First-principles data

Calculations on 4H-SiC (P63mc configuration 2 prior to optimization) with RPBE (remark: doubtful: it includes the strain energy of another functional's geometry) yield a structural energy difference relative to the P3m1 form of 0.01 meV atom⁻¹.
With revTPSS, we obtain for delafossite CuAlO₂ (space group #166) (remark: doubtful: it includes the strain energy of another functional's geometry) a structural energy difference relative to the P3m1 form of -467.4 meV atom⁻¹.